gas-phase ligand exchange TaH3Cp2 + AlCl3 → TaH3CpCl + AlCpCl2
functional: ωB97X-D3(BJ)
new Ta–Cl bond length in the first product: 2.30 Å
Mayer bond order between the newly bonded Ta and Cl atoms in the first product: 1.10
partial atomic charge (Hirshfeld) on Ta in product 1: 0.38 e
length of the newly formed Al–C bond in the second product: 2.19 Å
MBO of the newly formed Al–C bond in product 2: 2.18
Hirshfeld (stockholder) charge on the second product's Al atom: 0.46 e

gas-phase insertion reaction of SiF2 with Ta(CH3)3Cl2 giving Ta(SiClF2)(CH3)3Cl
functional: ωB97X-D3(BJ)
tantalum–chlorine distance across the broken bond in the product: 3.57 Å
Mayer bond order (MBO) of the cleaved Ta–Cl bond in the product: 0.09
Ta-Si distance in the product (new bond): 2.55 Å
MBO(Ta–Si) for the new bond in the product: 0.98
Si-Cl distance in the product (new bond): 2.07 Å
MBO(Si–Cl) for the new bond in the product: 1.10